1. reaction HCOOH* → HCO* + OH* on Ru(0001) precovered with 1.3 PhEt per nm², 1.59 nm² cell, PhEt: ethylbenzene: harmonic transition-state theory on r2SCAN+rVV10//rev-vdW-DF2 (remark: the same calculation in rev-vdW-DF2 missed its lab check on clean surfaces' barriers; any barrier to entering the layer is left out) log10 of the reactive sticking probability at 300 °C, assuming no blocking by the layer 0.0
2. decomposition of adsorbed CO2 to adsorbed CO and adsorbed O on silicon-terminated tetragonal MoSi2(112) with 12.1 preadsorbed oxygen atoms per square nanometer, A = 1.24 nm²: harmonic transition-state theory on rev-vdW-DF2 (remark: this method missed its lab check on clean surfaces' barriers; the layer has a lower arrangement that the search missed; the barrier may be too high, as the path starts above the reactants' lowest state; the surface itself rearranges; the layer rearranges into a higher form than its reference, and a lower one may exist; may include a further rebuilding of the surface) log10 of the reactive sticking probability at 300 °C, assuming no blocking by the layer -8.5
3. elementary step *C2H2 → 2 *CH on Rh(111) in the presence of 6.0 preadsorbed CO species per nm², A = 1.01 nm²: harmonic transition-state theory on optB88-vdW//rev-vdW-DF2 (remark: the same calculation in rev-vdW-DF2 missed its lab check on clean surfaces' barriers; any barrier to entering the layer is left out) log10 of the reactive sticking probability at 300 °C, assuming no blocking by the layer 0.0
4. breakdown of Mo(CO)6* into Mo(CO)5* and CO* on an Mo(110) surface carrying a preadsorbed O layer of 11.4 atoms per nm², 1.75 nm² surface supercell: harmonic transition-state theory on rev-vdW-DF2 (remark: this method missed its lab check on clean surfaces' barriers; the layer has a lower arrangement that the search missed; the layer rearranges into a higher form than its reference, and a lower one may exist; may be too fast, as any rise to the separated fragments isn't counted) log10 of the reactive sticking probability at 300 °C, assuming no blocking by the layer -1.4